Relaxed structures from a DFT study of interstitial H near the interface of amorphous Al2O3 on monolayer MoS2

They can include metastable forms and reference structures, such as a clean host or a free molecule. Learned potentials proposed many of the starting structures, and made any amorphous part.

A periodic cell (Al60H9Mo16O94S32, net moment 1 μB), relaxed in r2SCAN+rVV10:
211
Lattice="12.6898 0 0 0 10.9897 0 0 0 19.6064" pbc="T T T"
S 3.652 1.625 1.584
S 6.824 1.624 1.603
S 9.98 1.621 1.605
S 2.053 4.362 1.609
S 5.235 4.361 1.595
S 8.401 4.362 1.604
S 11.575 4.361 1.594
S 0.473 7.108 1.563
S 3.66 7.103 1.573
S 6.82 7.111 1.597
S 9.977 7.12 1.59
S 2.076 9.856 1.58
S 5.244 9.863 1.585
S 8.402 9.869 1.601
S 11.544 9.864 1.596
S 0.447 1.636 1.653
Mo 2.066 0.705 3.136
Mo 5.233 0.706 3.147
Mo 2.065 6.204 3.131
Mo 5.23 6.191 3.149
Mo 11.576 6.205 3.131
Mo 0.461 8.94 3.115
Mo 3.661 8.932 3.131
Mo 8.401 0.705 3.168
Mo 11.561 0.698 3.163
Mo 0.468 3.471 3.184
Mo 3.646 3.451 3.153
Mo 6.815 3.451 3.165
Mo 9.99 3.454 3.165
Mo 8.402 6.193 3.152
Mo 6.822 8.948 3.15
Mo 9.982 8.947 3.159
S 2.055 9.834 4.643
S 0.476 1.616 4.711
S 3.645 1.611 4.694
S 6.81 1.618 4.723
S 9.988 1.622 4.719
S 2.07 4.393 4.712
S 5.225 4.364 4.716
S 8.401 4.368 4.723
S 11.566 4.398 4.693
S 0.478 7.121 4.681
S 3.646 7.112 4.699
S 6.813 7.114 4.705
S 9.996 7.113 4.698
S 11.584 9.848 4.703
S 5.229 9.861 4.701
S 8.401 9.859 4.723
H 1.815 10.675 6.622
H 8.182 7.285 6.802
H 3.165 2.351 7.307
O 2.194 2.664 7.339
O 11.522 3.459 7.293
O 2.201 10.957 7.462
O 11.612 6.58 7.643
O 10.529 9.157 7.613
O 8.441 7.02 7.695
O 12.289 0.679 7.805
O 9.326 1.672 7.757
O 4.653 2.081 7.764
O 0.714 8.927 7.824
O 6.556 4.638 7.93
Al 11.002 1.972 8.018
O 1.061 5.384 8.032
O 3.801 4.823 8.082
Al 12.007 4.897 8.083
Al 10.2 7.564 8.146
Al 1.256 1.379 8.243
Al 11.961 9.912 8.191
H 8.981 4.289 8.329
Al 0.75 7.176 8.27
O 2.69 7.612 8.303
Al 5.204 3.651 8.376
O 4.464 9.928 8.419
Al 2.15 4.072 8.482
Al 2.482 9.421 8.455
Al 7.075 6.128 8.566
O 5.566 7.187 8.551
Al 5.073 0.651 8.689
Al 3.917 6.445 8.747
H 9.335 4.643 8.885
O 6.739 1.077 9.112
Al 8.475 1.415 9.23
O 0.577 2.867 9.247
Al 5.472 8.771 9.35
O 2.332 1.134 9.664
O 11.583 4.859 9.816
O 10.933 1.945 9.854
O 10.085 7.223 9.851
O 0.212 7.345 9.973
O 11.976 9.929 9.982
O 9.321 0.098 10.127
O 5.272 3.444 10.174
O 2.676 3.815 10.16
O 6.843 9.386 10.208
O 2.114 9.68 10.228
O 7.562 6.225 10.271
O 4.808 0.567 10.507
O 3.699 6.204 10.517
O 8.002 2.565 10.568
Al 11.821 3.284 10.593
Al 1.686 2.457 10.659
Al 11.515 6.421 10.715
Al 11.143 0.326 10.755
Al 6.203 1.945 10.824
Al 3.09 0.153 10.95
O 4.611 8.611 10.879
Al 0.539 8.879 10.886
Al 8.194 10.149 11.032
Al 4.02 4.502 11.109
Al 8.911 7.16 11.264
O 0.096 0.92 11.396
Al 3.396 7.591 11.631
Al 6.837 5.622 11.75
Al 5.602 9.984 11.731
O 0.496 3.246 11.829
O 9.126 8.857 11.769
O 7.031 0.205 11.975
Al 8.84 3.122 11.979
O 10.564 3.54 11.961
O 2.597 1.692 12.143
O 10.223 6.246 12.061
O 1.73 7.96 12.125
O 12.56 5.722 12.226
O 5.319 5.006 12.293
O 12.016 8.443 12.291
O 3.877 10.361 12.429
O 10.602 10.854 12.469
O 5.859 2.314 12.601
O 7.718 4.327 12.63
O 2.866 4.418 12.639
O 7.737 6.815 12.701
Al 0.737 1.567 12.902
Al 10.489 9.134 12.939
Al 10.935 4.938 13.042
Al 0.993 4.457 13.084
Al 0.429 7.2 13.115
O 8.817 1.834 13.164
O 6.193 9.051 13.167
O 3.985 7.165 13.316
Al 7.08 1.278 13.588
Al 3.204 2.737 13.616
Al 10.309 1.078 13.683
Al 6.093 3.844 13.666
O 1.402 0.061 13.795
Al 3.139 10.851 13.885
Al 3.368 5.629 14.016
O 11.995 1.572 14.084
O 1.473 2.885 14.133
Al 8.123 5.753 14.063
O 1.534 5.91 14.143
Al 4.903 8.427 14.155
O 12.174 4.371 14.283
O 9.644 4.817 14.278
O 9.464 8.704 14.418
O 4.339 3.915 14.477
O 3.734 1.325 14.664
O 12.076 7.194 14.658
Al 7.489 9.174 14.728
O 6.881 2.645 14.801
O 6.574 5.279 14.779
O 6.947 10.937 14.78
O 3.653 9.522 14.945
O 11.724 9.801 14.957
Al 0.254 0.017 15.112
O 9.773 0.472 15.2
Al 12.593 2.87 15.377
O 6.029 8.268 15.482
Al 0.066 5.681 15.64
O 8.488 6.607 15.672
Al 10.159 7.154 15.72
O 3.634 5.893 15.819
Al 9.923 4.378 16.005
Al 12.539 8.427 15.991
Al 10.042 9.832 15.995
O 10.815 2.853 16.219
Al 4.436 4.363 16.235
O 0.518 1.344 16.268
O 1.149 9.687 16.264
Al 4.09 1.474 16.412
O 11.023 5.698 16.38
O 8.254 9.654 16.403
O 0.686 4.157 16.464
Al 2.892 9.561 16.53
Al 7.081 0.055 16.62
Al 7.037 2.791 16.566
Al 7.119 5.55 16.561
O 0.972 7.05 16.604
Al 9.858 1.435 16.664
O 3.366 3.053 16.825
O 8.354 4.168 16.758
O 10.886 8.374 16.762
O 5.748 1.352 16.873
O 5.926 4.129 17.033
O 8.17 1.476 17.13
Al 2.638 6.65 17.119
O 3.032 0.237 17.221
Al 5.592 8.11 17.177
O 3.653 8.169 17.334
O 10.581 0.041 17.471
Al 1.97 3.857 17.614
Al 1.369 0.806 17.689
O 6.359 6.688 17.66
O 5.963 9.824 17.676
H 11.332 10.917 18.075
O 2.596 5.331 18.226
H 5.42 10.281 18.327
O 1.529 2.392 18.565
O 0.395 10.874 18.78
H 0.494 9.926 18.876
H 1.04 2.398 19.405

A periodic cell (Al60H9Mo16O94S32, charge +1), relaxed in HSE06+D3(BJ):
211
Lattice="12.6898 0 0 0 10.9897 0 0 0 19.6064" pbc="T T T"
S 0.415 1.714 1.624
S 3.614 1.702 1.563
S 6.782 1.7 1.563
S 9.954 1.701 1.572
S 2.015 4.443 1.587
S 5.192 4.444 1.567
S 8.367 4.446 1.571
S 11.544 4.446 1.565
S 0.44 7.191 1.551
S 3.619 7.183 1.562
S 6.781 7.191 1.574
S 9.944 7.2 1.565
S 2.038 9.932 1.577
S 5.203 9.935 1.566
S 8.365 9.938 1.568
S 11.514 9.938 1.577
Mo 2.029 0.788 3.102
Mo 5.196 0.781 3.101
Mo 8.364 0.781 3.102
Mo 11.531 0.773 3.117
Mo 0.431 3.548 3.135
Mo 3.608 3.528 3.111
Mo 6.779 3.528 3.105
Mo 9.959 3.539 3.111
Mo 2.026 6.282 3.1
Mo 5.195 6.271 3.111
Mo 8.367 6.277 3.108
Mo 11.542 6.283 3.09
Mo 0.424 9.018 3.093
Mo 3.624 9.01 3.103
Mo 6.785 9.026 3.111
Mo 9.948 9.027 3.115
S 3.614 1.69 4.632
S 6.778 1.695 4.642
S 9.952 1.702 4.634
S 5.193 4.439 4.646
S 8.364 4.443 4.649
S 11.534 4.481 4.636
S 0.436 7.194 4.633
S 3.61 7.187 4.646
S 6.783 7.193 4.648
S 9.96 7.193 4.639
S 2.017 9.924 4.601
S 5.196 9.941 4.643
S 11.542 9.932 4.648
S 0.437 1.697 4.651
S 2.028 4.463 4.653
S 8.365 9.945 4.652
H 2.013 10.661 6.605
H 8.323 7.109 6.796
H 8.95 1.304 6.962
H 7.211 4.274 7.228
H 3.192 2.298 7.26
O 11.401 3.494 7.308
O 2.254 2.619 7.355
O 2.257 10.901 7.508
O 11.663 6.52 7.734
O 8.525 6.902 7.718
O 10.568 9.124 7.722
O 12.326 0.65 7.837
O 9.38 1.551 7.78
O 4.78 2.033 7.78
O 0.733 8.877 7.889
Al 11.138 1.988 8.044
O 6.68 4.593 7.966
O 3.896 4.812 8.08
O 1.097 5.337 8.075
Al 12.037 4.818 8.181
Al 10.28 7.522 8.23
Al 1.308 1.329 8.259
Al 0.742 7.12 8.313
O 2.727 7.584 8.323
Al 12.006 9.88 8.263
O 4.625 9.914 8.409
Al 5.162 3.576 8.453
Al 2.201 4.044 8.461
Al 2.46 9.367 8.491
O 5.621 7.128 8.6
Al 5.243 0.605 8.695
Al 7.153 6.207 8.665
Al 3.936 6.431 8.784
O 6.897 1.097 9.147
O 0.579 2.819 9.211
Al 8.645 1.419 9.435
Al 5.527 8.751 9.381
O 2.3 1.106 9.709
O 10.725 1.947 9.785
O 11.599 4.726 9.899
O 10.114 7.159 9.916
O 0.22 7.29 10.017
O 2.777 3.77 10.109
O 12.067 9.952 10.052
O 5.373 3.475 10.195
O 9.361 10.985 10.192
O 7.609 6.167 10.331
O 6.906 9.322 10.254
O 2.16 9.656 10.251
O 4.869 0.597 10.476
O 3.731 6.181 10.534
O 8.07 2.589 10.648
Al 1.718 2.491 10.652
Al 11.837 3.086 10.696
Al 11.118 0.276 10.803
Al 11.548 6.306 10.761
Al 3.151 0.159 10.936
Al 6.275 1.919 10.866
O 4.644 8.593 10.886
Al 0.575 8.816 10.927
Al 4.06 4.493 11.145
Al 8.236 10.067 11.127
O 12.546 1.232 11.36
Al 8.99 7.134 11.364
Al 3.432 7.574 11.649
O 0.607 3.339 11.815
Al 6.877 5.607 11.822
Al 5.638 9.957 11.758
O 9.21 8.821 11.87
O 7.058 0.184 11.98
O 2.598 1.684 12.123
Al 8.881 3.124 12.088
O 10.617 3.443 12.061
O 10.253 6.15 12.096
O 1.771 7.926 12.13
O 5.353 4.993 12.318
O 12.584 5.713 12.268
O 12.078 8.438 12.341
O 3.928 10.386 12.404
O 10.628 10.837 12.512
O 5.901 2.296 12.612
O 2.92 4.396 12.635
O 7.74 4.311 12.689
O 7.786 6.789 12.754
Al 0.72 1.629 12.876
Al 1.039 4.473 13.111
Al 10.983 4.887 13.093
Al 0.472 7.175 13.139
Al 10.602 9.143 13.089
O 8.822 1.794 13.204
O 6.226 9.026 13.17
O 4.033 7.15 13.314
Al 7.097 1.255 13.62
Al 3.209 2.722 13.621
O 1.378 0.064 13.683
Al 10.332 1.074 13.708
Al 6.109 3.816 13.703
Al 3.121 10.844 13.838
Al 3.422 5.61 14.014
O 12.01 1.575 14.087
O 1.489 2.882 14.128
Al 8.156 5.707 14.113
O 1.596 5.906 14.132
Al 4.931 8.42 14.158
O 12.216 4.361 14.318
O 9.67 4.762 14.307
O 4.358 3.883 14.483
O 9.47 8.656 14.483
O 3.724 1.298 14.641
O 12.109 7.156 14.666
O 6.887 2.613 14.82
O 6.592 5.249 14.801
Al 7.518 9.151 14.762
O 6.971 10.905 14.788
O 3.662 9.517 14.888
O 11.712 9.759 14.854
Al 0.26 10.971 15.038
O 9.801 0.449 15.215
Al 12.607 2.844 15.395
O 6.048 8.26 15.483
Al 0.066 5.655 15.678
O 8.508 6.552 15.711
O 3.673 5.87 15.803
Al 10.156 7.143 15.762
Al 9.932 4.355 16.042
Al 12.562 8.392 15.965
Al 10.042 9.815 16.024
O 1.167 9.643 16.11
O 0.53 1.291 16.226
O 10.826 2.829 16.242
Al 4.442 4.336 16.25
Al 4.097 1.438 16.388
O 11.027 5.685 16.402
O 8.262 9.637 16.427
O 0.696 4.126 16.482
Al 2.89 9.533 16.468
Al 7.084 0.031 16.632
Al 7.043 2.757 16.582
Al 7.119 5.509 16.586
O 0.988 7.018 16.607
Al 9.869 1.407 16.684
O 3.377 3.013 16.806
O 8.358 4.131 16.779
O 10.928 8.374 16.753
O 5.75 1.317 16.862
O 5.931 4.092 17.044
O 8.176 1.445 17.136
Al 2.66 6.623 17.091
O 3.025 0.198 17.176
Al 5.594 8.086 17.171
O 3.655 8.154 17.282
O 10.589 0.005 17.476
Al 1.997 3.827 17.607
Al 1.382 0.792 17.653
O 6.348 6.661 17.651
O 5.971 9.79 17.682
H 11.363 10.851 18.046
O 2.655 5.295 18.181
H 5.453 10.226 18.361
O 1.553 2.361 18.543
O 0.367 10.815 18.643
H 0.652 10.077 19.177
H 1.028 2.363 19.358

A periodic cell (Al60H9Mo16O94S32, net moment 1 μB), relaxed in HSE06+D3(BJ):
211
Lattice="12.6898 0 0 0 10.9897 0 0 0 19.6064" pbc="T T T"
S 0.403 7.227 1.548
S 3.577 1.739 1.564
S 6.742 1.737 1.563
S 9.913 1.736 1.571
S 0.377 1.753 1.624
S 1.977 4.478 1.588
S 5.154 4.479 1.566
S 8.326 4.482 1.562
S 11.508 4.482 1.563
S 3.58 7.218 1.561
S 6.741 7.226 1.57
S 9.907 7.237 1.561
S 2.002 9.969 1.575
S 5.164 9.973 1.565
S 8.327 9.975 1.566
S 11.473 9.978 1.576
Mo 1.991 0.825 3.101
Mo 5.158 0.818 3.101
Mo 8.323 0.818 3.102
Mo 11.491 0.812 3.118
Mo 0.393 3.585 3.137
Mo 3.572 3.565 3.111
Mo 6.742 3.566 3.106
Mo 9.917 3.577 3.103
Mo 1.988 6.317 3.1
Mo 5.157 6.305 3.109
Mo 8.329 6.31 3.101
Mo 11.504 6.32 3.087
Mo 3.586 9.046 3.101
Mo 0.384 9.055 3.088
Mo 6.748 9.061 3.107
Mo 9.908 9.063 3.114
S 3.576 1.727 4.634
S 6.74 1.734 4.643
S 9.906 1.744 4.634
S 5.157 4.475 4.649
S 8.33 4.481 4.644
S 11.49 4.516 4.634
S 0.397 7.232 4.63
S 3.572 7.222 4.646
S 6.746 7.227 4.643
S 9.921 7.227 4.634
S 1.977 9.959 4.594
S 5.159 9.977 4.643
S 11.503 9.969 4.646
S 0.398 1.734 4.653
S 1.992 4.498 4.656
S 8.326 9.98 4.651
H 1.976 10.624 6.6
H 8.293 7.082 6.794
H 9.062 1.868 7.04
H 3.216 2.316 7.334
O 11.409 3.491 7.327
O 2.251 2.619 7.374
O 2.277 10.886 7.479
O 11.655 6.559 7.697
O 8.5 6.934 7.724
O 10.569 9.127 7.665
O 12.358 0.628 7.839
O 4.727 2.035 7.788
O 9.468 1.6 7.865
O 0.758 8.878 7.869
O 6.62 4.576 8.005
O 3.85 4.783 8.118
Al 12.015 4.872 8.125
O 1.079 5.33 8.065
Al 1.343 1.3 8.244
Al 11.256 2.013 8.168
Al 10.24 7.536 8.192
Al 12.009 9.859 8.23
Al 0.772 7.127 8.307
O 2.73 7.563 8.328
Al 5.246 3.604 8.412
O 4.557 9.893 8.437
Al 2.201 4.045 8.484
Al 2.513 9.361 8.485
H 9.15 4.332 8.609
Al 7.12 6.081 8.613
O 5.611 7.137 8.593
Al 5.167 0.609 8.702
Al 3.959 6.408 8.778
O 6.838 1.071 9.129
O 0.507 2.753 9.219
Al 8.559 1.391 9.403
Al 5.521 8.727 9.379
O 2.361 1.095 9.68
O 10.868 1.92 9.922
O 11.594 4.812 9.857
O 10.112 7.197 9.893
O 0.239 7.301 10.007
O 12.034 9.901 10.014
O 9.369 0.027 10.171
O 5.267 3.386 10.201
O 2.64 3.75 10.165
O 6.883 9.349 10.249
O 2.163 9.645 10.246
O 7.596 6.194 10.315
O 4.868 0.54 10.508
O 3.709 6.154 10.534
O 8.035 2.563 10.635
Al 1.626 2.38 10.661
Al 11.801 3.251 10.673
Al 11.537 6.384 10.747
Al 11.221 0.282 10.81
Al 6.221 1.92 10.857
O 4.648 8.566 10.897
Al 0.583 8.834 10.908
Al 3.138 0.134 10.954
Al 4.006 4.444 11.113
Al 8.235 10.091 11.087
Al 8.946 7.131 11.312
O 0.137 0.95 11.388
Al 3.425 7.551 11.64
Al 5.639 9.954 11.74
O 0.511 3.25 11.838
Al 6.848 5.606 11.786
O 9.176 8.822 11.831
O 7.07 0.175 11.991
O 10.574 3.519 12.019
O 2.616 1.662 12.149
Al 8.858 3.118 12.058
O 10.25 6.216 12.093
O 1.765 7.922 12.132
O 12.575 5.696 12.246
O 5.33 4.963 12.288
O 12.062 8.418 12.314
O 3.919 10.348 12.424
O 10.648 10.825 12.494
O 5.894 2.278 12.616
O 2.884 4.379 12.641
O 7.723 4.311 12.667
O 7.757 6.787 12.733
Al 0.757 1.548 12.912
Al 10.557 9.11 13.008
Al 1.012 4.434 13.093
Al 10.963 4.927 13.077
Al 0.464 7.163 13.122
O 8.842 1.8 13.193
O 6.221 9.025 13.173
O 4.017 7.135 13.318
Al 7.104 1.249 13.603
Al 3.208 2.711 13.616
Al 10.336 1.048 13.699
Al 6.101 3.81 13.676
O 1.418 0.038 13.782
Al 3.153 10.838 13.865
Al 3.396 5.594 14.005
O 12.012 1.552 14.081
O 1.483 2.86 14.133
Al 8.133 5.714 14.087
O 1.566 5.882 14.13
Al 4.92 8.411 14.148
O 12.194 4.348 14.298
O 9.657 4.785 14.29
O 9.48 8.654 14.448
O 4.353 3.879 14.471
O 3.746 1.301 14.654
O 12.099 7.153 14.653
Al 7.501 9.148 14.736
O 6.894 2.614 14.805
O 6.579 5.244 14.789
O 6.965 10.907 14.782
O 3.671 9.507 14.919
O 11.727 9.758 14.911
Al 0.272 10.955 15.096
O 9.791 0.433 15.202
Al 12.602 2.835 15.377
O 6.04 8.25 15.475
Al 0.07 5.646 15.648
O 8.496 6.559 15.689
Al 10.155 7.128 15.73
O 3.653 5.856 15.799
Al 9.929 4.348 16.015
Al 12.551 8.383 15.975
Al 10.049 9.797 16.002
O 10.816 2.819 16.218
Al 4.449 4.33 16.229
O 1.163 9.632 16.191
O 0.519 1.299 16.25
Al 4.101 1.44 16.4
O 11.026 5.672 16.38
O 8.262 9.626 16.403
O 0.693 4.12 16.464
Al 2.894 9.531 16.494
Al 7.088 0.023 16.618
Al 7.045 2.754 16.566
Al 7.121 5.507 16.567
O 0.981 7.007 16.595
Al 9.867 1.395 16.665
O 3.381 3.018 16.808
O 8.359 4.131 16.762
O 10.908 8.346 16.75
O 5.756 1.314 16.864
O 5.933 4.087 17.032
O 8.178 1.44 17.124
Al 2.651 6.617 17.089
O 3.026 0.204 17.193
Al 5.593 8.076 17.162
O 3.655 8.141 17.295
O 10.583 10.988 17.466
Al 1.991 3.83 17.596
O 6.348 6.651 17.641
Al 1.38 0.796 17.672
O 5.974 9.78 17.674
H 11.356 10.861 18.042
O 2.628 5.298 18.189
H 5.48 10.209 18.376
O 1.554 2.372 18.548
O 0.352 10.854 18.685
H 0.608 10.053 19.135
H 1.03 2.38 19.365

A periodic cell (Al60H9Mo16O94S32, charge -1), relaxed in HSE06+D3(BJ):
211
Lattice="12.6898 0 0 0 10.9897 0 0 0 19.6064" pbc="T T T"
S 3.661 1.711 1.614
S 6.832 1.708 1.629
S 9.989 1.707 1.628
S 2.061 4.447 1.637
S 5.242 4.446 1.625
S 8.41 4.446 1.628
S 11.585 4.448 1.619
S 0.482 7.193 1.596
S 3.666 7.185 1.61
S 6.826 7.194 1.629
S 9.985 7.205 1.618
S 2.081 9.94 1.614
S 5.252 9.946 1.616
S 11.549 9.947 1.627
S 8.41 9.952 1.628
S 0.458 1.726 1.67
Mo 2.072 0.794 3.145
Mo 2.07 6.287 3.147
Mo 11.585 6.289 3.139
Mo 0.466 9.024 3.131
Mo 3.668 9.016 3.144
Mo 5.241 0.789 3.156
Mo 8.411 0.79 3.173
Mo 11.57 0.786 3.165
Mo 3.653 3.534 3.164
Mo 6.825 3.534 3.172
Mo 10.001 3.539 3.167
Mo 0.476 3.555 3.186
Mo 5.238 6.274 3.163
Mo 8.413 6.277 3.16
Mo 6.831 9.033 3.162
Mo 9.989 9.032 3.169
S 2.058 9.925 4.635
S 0.479 1.702 4.699
S 3.652 1.695 4.685
S 6.82 1.701 4.711
S 10 1.708 4.706
S 5.234 4.445 4.707
S 8.415 4.448 4.711
S 2.072 4.471 4.705
S 11.578 4.486 4.69
S 0.479 7.203 4.678
S 3.651 7.195 4.694
S 6.827 7.197 4.697
S 10.005 7.195 4.689
S 5.237 9.946 4.693
S 8.41 9.948 4.715
S 11.588 9.94 4.694
H 1.856 10.657 6.626
H 8.192 7.216 6.799
H 3.149 2.319 7.336
O 11.484 3.432 7.315
O 2.189 2.628 7.369
O 2.184 10.918 7.493
O 10.537 9.109 7.628
O 11.617 6.536 7.668
O 8.437 6.978 7.701
O 12.277 0.653 7.833
O 9.312 1.62 7.761
O 4.655 2.05 7.793
O 6.527 4.617 7.949
O 0.703 8.884 7.851
Al 10.971 1.952 8.033
O 3.781 4.786 8.121
Al 12 4.846 8.099
O 1.053 5.344 8.068
Al 10.204 7.523 8.152
Al 11.953 9.883 8.206
Al 1.24 1.347 8.265
H 8.965 4.252 8.328
Al 0.727 7.132 8.29
O 2.68 7.578 8.319
Al 5.187 3.621 8.398
O 4.465 9.905 8.422
Al 2.128 4.024 8.526
Al 2.453 9.38 8.469
Al 7.062 6.098 8.572
O 5.549 7.156 8.567
Al 5.073 0.622 8.708
Al 3.899 6.411 8.766
H 9.303 4.611 8.889
O 6.737 1.052 9.141
Al 8.486 1.386 9.236
O 0.586 2.842 9.267
Al 5.452 8.742 9.351
O 2.324 1.094 9.68
O 11.579 4.819 9.834
O 10.927 1.921 9.87
O 10.077 7.177 9.853
O 0.197 7.311 9.992
O 11.979 9.903 9.992
O 9.323 0.072 10.136
O 5.271 3.414 10.19
O 2.674 3.757 10.193
O 6.821 9.367 10.206
O 2.109 9.638 10.24
O 7.553 6.201 10.272
O 4.804 0.522 10.522
O 3.68 6.173 10.534
O 8.008 2.544 10.566
Al 11.832 3.242 10.602
Al 1.662 2.399 10.684
Al 11.505 6.379 10.715
Al 11.185 0.32 10.758
Al 6.22 1.921 10.82
O 4.597 8.583 10.878
Al 0.523 8.85 10.888
Al 3.079 0.112 10.951
Al 8.184 10.127 11.013
Al 4.014 4.469 11.114
Al 8.908 7.126 11.259
O 0.128 0.916 11.395
Al 3.375 7.575 11.627
Al 6.836 5.592 11.747
O 9.111 8.829 11.746
Al 5.596 9.977 11.704
O 0.499 3.239 11.846
O 7.032 0.185 11.962
Al 8.85 3.093 11.971
O 10.567 3.51 11.967
O 10.217 6.217 12.063
O 1.712 7.932 12.128
O 2.606 1.664 12.166
O 12.546 5.698 12.233
O 5.319 4.982 12.289
O 12.005 8.42 12.296
O 3.865 10.323 12.427
O 10.616 10.831 12.458
O 5.879 2.291 12.589
O 7.726 4.302 12.616
O 2.863 4.4 12.65
O 7.736 6.784 12.692
Al 0.729 1.549 12.904
Al 10.471 9.114 12.904
Al 10.94 4.907 13.031
Al 0.988 4.438 13.087
Al 0.41 7.175 13.107
O 6.194 9.041 13.137
O 8.827 1.806 13.151
O 3.974 7.158 13.309
Al 7.092 1.26 13.563
Al 3.189 2.725 13.617
Al 6.096 3.814 13.649
Al 10.318 1.051 13.668
O 1.399 0.051 13.799
Al 3.13 10.858 13.866
Al 3.362 5.616 13.997
Al 8.135 5.713 14.038
O 11.992 1.554 14.082
O 1.467 2.869 14.139
O 1.525 5.896 14.132
Al 4.892 8.44 14.117
O 12.172 4.35 14.283
O 9.651 4.78 14.263
O 9.456 8.699 14.384
O 4.347 3.888 14.46
O 3.732 1.317 14.655
O 12.056 7.169 14.652
Al 7.483 9.165 14.691
O 6.944 10.922 14.749
O 6.889 2.621 14.779
O 6.586 5.247 14.755
O 3.662 9.533 14.925
O 11.721 9.786 14.967
Al 0.261 10.977 15.114
O 9.77 0.45 15.178
Al 12.591 2.846 15.367
O 6.022 8.261 15.437
Al 0.06 5.656 15.627
O 8.504 6.574 15.634
Al 10.174 7.119 15.686
O 3.629 5.862 15.791
Al 9.925 4.35 15.986
Al 12.53 8.407 15.984
Al 10.035 9.803 15.961
O 10.809 2.825 16.212
Al 4.442 4.341 16.207
O 1.16 9.645 16.21
O 0.512 1.321 16.263
Al 4.09 1.456 16.396
O 11.021 5.665 16.367
O 8.244 9.636 16.363
Al 7.039 2.768 16.537
O 0.683 4.133 16.453
Al 7.125 5.523 16.523
Al 2.889 9.549 16.498
Al 7.078 0.037 16.581
Al 9.855 1.401 16.643
O 0.961 7.023 16.583
O 8.354 4.144 16.734
O 10.869 8.342 16.734
O 5.747 1.329 16.846
O 3.374 3.038 16.807
O 5.93 4.104 17.003
O 8.166 1.452 17.099
Al 2.63 6.632 17.081
Al 5.589 8.087 17.125
O 3.022 0.223 17.201
O 3.649 8.148 17.285
O 10.559 0.005 17.452
Al 1.979 3.848 17.59
O 6.355 6.667 17.599
O 5.963 9.791 17.642
Al 1.373 0.812 17.682
H 11.325 10.864 18.032
O 2.599 5.321 18.19
H 5.477 10.217 18.351
O 1.553 2.392 18.554
O 0.354 10.867 18.698
H 0.626 10.105 19.203
H 1.067 2.396 19.393
